Within DFT (r2SCAN), a pair made of a P substitutional on Ge and a B substitutional on Ge in zinc-blende SiGe (an ordered alloy, charge 0, Cs symmetry, local vibrational mode: the 8th highest of 10, in a phonon gap) is found to have a kinetic energy fraction of the mode localised on the largest contributor of the 3 Si neighbours at 2.10 Å from the defect B of 0.28, a 2nd largest fractional contribution to the mode kinetic energy among the 3 Si neighbours 2.10 Å away from the B of the defect of 0.16, a fractional contribution of the defect's boron atom to the kinetic energy of the mode of 0.13, a fraction of the mode's kinetic energy on a nearby Ge atom of 0.06, a kinetic energy fraction of the mode localised on the 3rd largest contributor of the 3 Si neighbours at 2.10 Å from the defect B of 0.04 and a fraction of the mode's kinetic energy on a Si atom 2.12 Å from the defect's B atom of 0.03.

A pair made of a Si substitutional on Ga and an O substitutional on As in zinc-blende gallium arsenide (charge +2, Cs symmetry, local vibrational mode: the highest of 4, shared by the defect's O and Si) was studied in DFT (r2SCAN), where its fractional contribution of the defect's oxygen atom to the kinetic energy of the mode equals 0.64, its fractional contribution of the defect's silicon atom to the kinetic energy of the mode equals 0.36 and its angle between ⟨111⟩ and the displacement of the defect O atom equals 14 °.

Within DFT (r2SCAN), P on N's site next to P on N's site in wurtzite GaN in P63mc (charge +2, Cs symmetry, local vibrational mode: the 3rd highest of 4, in a phonon gap) is found to have a fractional contribution of the defect's phosphorus atom to the kinetic energy of the mode of 0.38, a fraction of the mode's kinetic energy on one P atom 2.33 Å from the defect P atom of 0.37, a fraction of the mode's kinetic energy on a Ga atom 2.25 Å from the defect's P atom of 0.06, a fraction of the mode's kinetic energy on a nearby Ga atom of 0.06, a fraction of the mode's kinetic energy on a Ga atom 2.26 Å from the defect's P atom of 0.05 and an angle of the mode eigenvector to the crystallographic c axis at the defect's phosphorus atom of 36 °.

Within DFT (r2SCAN), a pair made of a Ti substitutional on Mo and a C substitutional on S in 2H-molybdenum disulfide in P63/mmc, #194 (2H polytype, at the measured lattice, charge 0, Cs symmetry, local vibrational mode: the 2nd highest of 3) is found to have a fractional contribution of the defect's carbon atom to the kinetic energy of the mode of 0.80, a fraction of the mode's kinetic energy on a Ti atom 2.06 Å from the defect's C atom of 0.07, a fraction of the mode's kinetic energy on a Mo atom 2.00 Å from the defect's C atom of 0.05, a squared amplitude of the normalised mass-weighted eigenvector on one S atom at a distance of 2.01 Å from the defect C of 0.04 and an angle of the mode eigenvector to the crystallographic c axis at the defect's carbon atom of 74 °.